{"formula": "AgSbS₂", "sg": "Pnma", "xc": "r2SCAN+rVV10", "average phonon wavenumber [cm^-1]": 157, "Debye temperature θ_D from the average phonon frequency [K]": 301, "largest gap in the phonon spectrum [cm^-1]": 0, "zero-point vibrational energy [meV atom⁻¹]": 29.1, "specific heat c_v at 298 K [kJ/(kg K)]": 0.319}
{"formula": "BaAuN", "sg": "C2/m", "case": "recoil-free γ-ray resonance absorption by gold-197", "xc": "r2SCAN+rVV10", "Au quadrupole splitting [mm/s]": 1.99, "main component V_zz of the EFG tensor at Au [×10²¹ V/m²]": 18.6, "quadrupole asymmetry parameter for gold": 0.22}
{"formula": "MoCo₂", "sg": "Cmcm", "xc": "r2SCAN + spin-orbit coupling", "MAE density [MJ/m³]": 0.84, "E_MCA [meV per magnetic atom]": 0.096}
{"formula": "Pnma MgB4(100) on R-3 ZnTiO3(0001)", "xc": "r2SCAN+rVV10", "interface dipole barrier [eV]": -0.12}
{"formula": "Hf₃SiO₈", "sg": "I4̄2m", "case": "Mn_Hf center, site 4d at 0 0.5 0.25, in the growth that favours it most", "xc": "r2SCAN with HSE06 band edges", "defect formation energy at the valence band maximum (q = -3) [eV]": 13.39}
{"formula": "TiFeGa", "sg": "P6̄2m", "xc": "r2SCAN + spin-orbit coupling", "m_orb(Ti) for M ∥ c [Bohr magnetons]": -0.012}
{"formula": "Hg₂GeSiAs₄", "sg": "I4̄", "xc": "HSE06 + spin-orbit coupling", "intrinsic carrier density at 300 K [per cm³]": 5e+16, "intrinsic carrier density at 600 K [per cm³]": 5.6e+17, "intrinsic carrier density at 900 K [per cm³]": 2e+18}
{"formula": "Fe₅CoPt₄", "sg": "Pmmm", "xc": "r2SCAN + spin-orbit coupling", "m_orb(Co) for M ∥ a [Bohr magnetons]": 0.059}
{"formula": "Lu₂Os₂Si₂C", "sg": "C2/m", "xc": "DFT-r2SCAN", "Os quadrupolar coupling constant C_Q (absolute value) [MHz]": 341, "highest NQR transition frequency for Os [MHz]": 178}
{"formula": "Ni3Rh3Pt", "sg": "R-3", "xc": "DFT-r2SCAN", "quadrupole asymmetry parameter for rhodium": 0.55}
{"formula": "BaAu2Si2", "sg": "I4/mmm", "xc": "DFT-r2SCAN", "main component V_zz of the EFG tensor at Au [×10²¹ V/m²]": -2.94, "quadrupole asymmetry parameter for gold": 0.00, "Au quadrupolar coupling constant C_Q (absolute value) [MHz]": 38.9, "highest NQR transition frequency for Au [MHz]": 19.4}
{"formula": "Cd(0001) on YF3(010) (β-YF3 structure)", "xc": "r2SCAN+rVV10", "interfacial distance [Å]": 2.83}